Computed values

W2Ru in P4/mmm, on the lattice of Ta2Ru; DFT (r2SCAN); (ρλ)_c 13.97 10⁻¹⁶ Ω m²
PtSn2 in I4/mcm; DFT (PBEsol); (ρλ)_c 17.04 10⁻¹⁶ Ω m²